First-principles data

With PET-MAD-S 1.6 (machine-learned potential), we obtain for Cu7AgP4 (space group P-43m) a bulk modulus of 117 GPa.
With PET-OMat-S (machine-learned potential), we obtain for KAg₃TiSe₄ (space group P4̄3m) a bulk modulus of 29 GPa.
With PBEsol, we obtain for CsAuCdTe₂ (space group Cmme) a bulk modulus of 17 GPa.
Calculations on Zn₂Ge₂Bi₃As (space group C2) with HSE06 yield a bulk modulus of 48 GPa.
Calculations on V₄NiPd (space group Cmmm) with PBEsol yield a bulk modulus of 214 GPa.
With PET-OMat-S (machine-learned potential), we obtain for MgSn₄Se₅ (space group R3̄m) a bulk modulus of 49 GPa.
With PBEsol, we obtain for Mg₂GaPN₄ (space group Pmn2₁) a bulk modulus of 164 GPa.
With PBEsol, we obtain for Ba₂MgSbO₆ (space group Fm3̄m) a bulk modulus of 120 GPa.
With PET-OMAD-S (machine-learned potential), we obtain for MgCd2HgSe4 (space group I-42m) a bulk modulus of 49 GPa.
Calculations on B12AsP (space group R3m) with PET-OMAD-S (machine-learned potential) yield a bulk modulus of 174 GPa.
Calculations on Sc₂RuSn (space group P4/mmm) with PBEsol yield a bulk modulus of 92 GPa.
Calculations on Nb₂CrMo₃ (space group R3̄m) with PBEsol yield a bulk modulus of 237 GPa.
Calculations on TiTaWAl (space group P4mm) with PET-OMat-S (machine-learned potential) yield a bulk modulus of 166 GPa.
With PET-OMAD-S (machine-learned potential), we obtain for delafossite CuInO₂ a bulk modulus of 132 GPa.
Calculations on Sc₂TiSe₄ (space group Cmmm) with PBEsol yield a bulk modulus of 68 GPa.
With MACE-MPA-0 (machine-learned potential), we obtain for CaCu₄P₂ (space group R3̄m) a bulk modulus of 98 GPa.
With r2SCAN, we obtain for K2TeS3 (space group Cc) a bulk modulus of 15 GPa.
With PBEsol, we obtain for Cu2MgGeSe4 (space group I-42m) a bulk modulus of 64 GPa.
Calculations on Hg₇Se₆Te (space group R3m) with PBEsol yield a bulk modulus of 50 GPa.
Calculations on AgCu₂Al₂ (space group Cm) with PBEsol yield a bulk modulus of 128 GPa.
Calculations on BaRh₂Cu (space group R3̄m) with PBEsol yield a bulk modulus of 83 GPa.
With PBEsol, we obtain for La2AuCuGe2 (space group P3m1) a bulk modulus of 85 GPa.
Calculations on TiSSe (space group Pnma) with r2SCAN yield a bulk modulus of 29 GPa.
Calculations on CdZnIn₄O₈ (space group F4̄3m) with PET-OMAD-S (machine-learned potential) yield a bulk modulus of 143 GPa.